First-principles data

rev-vdW-DF2 predicts that an ultrathin sheet of ordered Hf0.75Zr0.25Se2 has an ionization energy of 5.79 eV.
PBE+D3(BJ) gives the (001) surface plane of Cu3Al2 (space group #12) (thickness t = 12.7 Å) a workfunction of 4.21 eV.
PBEsol gives a neutral Hf vacancy in HfZrTiN3 (space group P3m1) (24-atom cell) a density of states within about 0.4 eV of the Fermi energy of 0.314 states/eV per atom.
PBEsol predicts that the (100) surface plane of TiSiO4 (space group #65) (thickness t = 12.5 Å) has a surface energy γ of 0.79 J/m².
PBE predicts that the (11-20) surface plane of NaInS2 (space group #166) (thickness t = 5.7 Å) has an ionization energy of 4.88 eV.
PBE predicts that MnCo (space group #187) has a density of states within about 0.2 eV of the Fermi energy of 1.311 states/eV per atom and an average electron speed at the Fermi level of 3.164 10⁵ m/s.
SevenNet-0 (machine-learned potential) gives HfTi2N2O (space group #107) a ΔE_f of -1.99 eV atom⁻¹.
PBEsol gives a neutral H interstitial in GeSi7 (space group Pm) (32-atom cell, Ge-rich) a formation energy of 1.37 eV.
optB88-vdW gives the point defect In_Nb (site 2 of 3) in ordered Ta0.25Nb0.75SSe (space group #156) (1/9 substitution) (remark: doubtful) a density of states within about 0.4 eV of the Fermi energy of 0.684 states/eV per atom.
PBE predicts that GeHfN2O (space group Cm) has an effective mass of electrons of 0.50 m_0.
r2SCAN gives the (100) surface plane of TaPt3 (space group #59) (thickness t = 9.1 Å) a density of states within about 0.2 eV of the Fermi energy of 0.529 states/eV per atom.
PBEsol predicts that the (11-20) surface plane of ordered In0.5Ga0.5As (space group #156) (thickness t = 6.2 Å) has an ionization energy of 5.25 eV.
PBEsol predicts that Pb substituting for Mo in WMoSi4 (space group Fddd) (1 in 4) has a unit-cell edge length a of 6.550 Å, a b lattice parameter of 6.530 Å, a c-axis lattice parameter of 15.83 Å, an average distance from the dopant site to its 10 nearest neighbors of 2.812 Å and a relative change in mean atomic volume of 5.782 %.
PBE gives the (001) surface plane of IrTe2 (space group #205) (thickness t = 9.8 Å) an avg. NN distance r_NN of 2.634 Å, a film thickness (nucleus to nucleus) of 8.283 Å and a minimum nearest-neighbour distance of 2.588 Å.
SevenNet-0 (machine-learned potential) predicts that the neutral point defect v_C (next to 3 Ga and 1 V) in GaVC2 (space group #160) (relative to the pure elements, supercell of 28 atoms) has a formation energy of -1.27 eV.
BLYP gives ScInO3 (space group #161) an effective mass of electrons of 0.42 m_0.
PBEsol gives InScAl2O6 (space group #14) a minimum nearest-neighbour distance of 1.768 Å.
PBEsol gives the (10-10) surface plane of MoIr (space group #166) (thickness t = 3.9 Å) an avg. NN distance r_NN of 2.569 Å, a film thickness (nucleus to nucleus) of 2.787 Å and a minimum nearest-neighbour distance of 2.558 Å.
SevenNet-0 (machine-learned potential) predicts that the neutral point defect W_i in WSeTe (space group #6) (relative to the pure elements, supercell of 24 atoms) (remark: doubtful: it includes the strain energy of another functional's geometry) has a formation energy of 3.59 eV.
PBEsol predicts that the neutral point defect V_Sc (site 1 of 2) in Sc4In3N7 (space group #12) (calculated in a cell of 42 atoms) has a largest local magnetic moment (spin contribution) of 0.164 μ_B.
PBEsol gives the point defect In_Au (site 2 of 2) in Au3Ag3Sn2 (space group #38) (1/12 substitution) (remark: doubtful: it includes the strain energy of another functional's geometry) a substitution energy of 0.19 eV.
r2SCAN predicts that FeAl2F9 (space group P-3m1) has a largest local magnetic moment (spin contribution) of 4.322 μ_B.
PBE predicts that the point defect Sn_Ta in double perovskite Ba2YTaO6 (space group #225) (1/4 substitution) (remark: doubtful) has a net magnetic moment of the simulation cell (spin only) of 0.004 μ_B and a largest local magnetic moment (spin contribution) of 0.005 μ_B.
PET-MAD-S 1.6 (machine-learned potential) predicts that the (10-10) surface plane of hexagonal Laves phase Be2V (thickness t = 3.8 Å) has a surface energy γ of 2.93 J/m².